Calculated properties

Fe₃RuS₈ (R3̄) | HSE | calculated minimum vertical gap between the valence and conduction bands 2.03 eV | calculated band gap including spin-orbit coupling 1.97 eV